Computed values

(100)-oriented Zr2Ni2Sb surface in #127, t_film = 10.2 Å; HSEsol; density of states within about 0.2 eV of the Fermi level: 0.439 states/eV per atom
wolframite-type MgMoO4 in #13, Pb(Mg) defect, 1 of 4 replaced; mBEEF (remark: doubtful: it includes the strain energy of another functional's geometry); substitution energy: 4.77 eV
Ta4Ir5 in #139, Pd(Ir) defect (next to 6 Ir and 6 Ta), 1 of 15 replaced; optPBE-vdW; density of states within about 0.4 eV of the Fermi level: 0.703 states/eV per atom
Rb2NaRhBr6, (10-10) film, about 13 Å thick (on the ordered crystal's own axes); DFT (LDA); ionization energy: 5.40 eV
InAl3BAs5 in #160; HISS; calculated band gap: 0.52 eV
CoCu5Al in I4mm, (100) surface, 3.9 Å film; DFT-HSE06; density of states within about 0.2 eV of the Fermi level: 0.280 states/eV per atom; spin polarisation near the Fermi level: 5.66 %; largest spin moment on one atom: 2.159 μB
Ti5Pt5Ge2Si3 in #44, Nb(Ti) defect (site 1 of 3), 1 of 10 replaced; DFT-r2SCAN; lattice constant a: 4.179 Å; lattice constant b: 20.90 Å; lattice constant c: 5.909 Å; mean distance from the doped site to its 4 nearest neighbours: 2.560 Å; change in volume per atom: 0.560 %
Fe5Ir4 in #139; DFT-r2SCAN; magnetic moment: 1.68 μB per atom